Calculated properties

| compound | space group | method | result |
|---|---|---|---|
| InBiSi2O7 | C2 | G0W0+BSE | binding energy Eb of the lowest-energy direct exciton 0.634 eV; energy of the lowest optically active exciton 4.685 eV; strong-absorption onset (α = 10 μm⁻¹) 4.599 eV; reflectance R at λ = 589 nm 10.08 %; refractive index n (λ = 589 nm) 1.930 |
| Na2BePbP2 | P3m1 | PBEsol | lowest zone-centre optic mode frequency (negative when imaginary) 47.80 cm-1 |